DFT results

LAK + Landauer transport gives N at the Σ3 (111)[1-10] symmetric tilt grain boundary in bcc W (interstitial, 5.75 solute atoms per nm²) (remark: the same calculation in r2SCAN missed its lab check on pure metals' clean boundaries; the functionals differ widely on the added resistance; may not be converged) a segregation-induced change in GB specific resistance of 0.52 fΩ m², a resistance-area product of 2.19 fΩ m², a R̄ of 61.8 % and a Landauer conductance per unit area of 0.2817 ×10¹⁵ S/m².